DFT results

HSE06 run on ordered AlP0.5Sb0.5 in C2/m, No. 12 finished: V/N = 19.4 Å³/atom
PBEsol+U run on ordered Mg0.5Cd0.25Zn0.25Te0.25Se0.75 in Pmm2, No. 25 finished: V/N = 27.0 Å³/atom